Computed values

HSE06 predicts that rhombohedral Ba4SrCa2 (space group R-3m) has a bulk modulus of 10 GPa.

r2SCAN gives monoclinic AlGa3S4Se2 (space group Cm) a bulk modulus of 32 GPa.

PBEsol gives monoclinic ZrTi2Pt2NiGe3 (space group Cm) a bulk modulus of 160 GPa.

r2SCAN predicts that orthorhombic BaCd (space group Pmma) has a bulk modulus of 22 GPa.